DFT results

- Pt3Sn2 [Cmcm], neutral Pt vacancy (9-fold site), 30-atom cell, Pt-rich: PET-OMAD-S (machine-learned potential) E_f 0.90 eV
- (001)-oriented Mg5Rh6Cu surface [Immm], 19.4 Å thick: HSE06 hybrid DFT (remark: doubtful: it includes the strain energy of another functional's geometry) γ_surf 1.77 J m-2
- V2CS [R-3m], neutral V vacancy, 28-atom cell, from the pure elements: HSE06 hybrid DFT (remark: doubtful: it includes the strain energy of another functional's geometry) E_f 1.95 eV
- (110)-oriented NbAu2Zn3 surface [P4/mmm], 8.1 Å thick: r2SCAN meta-GGA vacuum work function 4.45 eV
- Mn3Co4Ga [I4/mmm], (100) surface, 9.9 Å film: r2SCAN+rVV10 electronic density of states near the Fermi level (within about 0.2 eV) 0.770 states/eV per atom, DOS spin polarization near EF 15.92 %, maximum local spin moment 3.604 μB
- defect chalcopyrite ZnAl2Te4: WC calculated largest eigenvalue gap in the neighborhood of the Fermi level 1.630 eV, calculated highest occupied to lowest unoccupied eigenvalue gap 1.630 eV
- tetragonal PdS, substitutional Na impurity at the Pd site (site 1 of 3), 12.5% Na substitution: mTASK net spin magnetic moment per cell 1.03 μB, maximum local spin moment 0.272 μB
- Si2GeSn [Imm2], Sb substituting for Sn, 1 in 8: r2SCAN meta-GGA length of lattice vector a 4.088 angstrom, b lattice parameter 13.42 angstrom, c-axis lattice parameter 7.063 angstrom, avg. dopant–NN distance (4 neighbors) 2.655 angstrom, volumetric strain based on volume per atom 0.222 %